1. Ca-Pt-Ag-Al compound Ca2Pt3AgAl4 (space group P-4m2, No. 115): DFT-r2SCAN width of the hyperbolic frequency range 0.00 eV, average interband ε₂ between 800 and 2500 nm 49
2. Hf2NbPt (space group P4/mmm): DFT-r2SCAN width of the hyperbolic frequency range 0.00 eV, average interband ε₂ between 800 and 2500 nm 43
3. Sr-Ir-Cu-Ga compound Sr2IrCuGa4 (space group Amm2, No. 38): DFT-r2SCAN width of the hyperbolic frequency range 0.00 eV, average interband ε₂ between 800 and 2500 nm 38
4. Y-Pd-In compound Y2PdIn (space group P4/mmm, No. 123): DFT-r2SCAN width of the hyperbolic frequency range 0.00 eV, average interband ε₂ between 800 and 2500 nm 19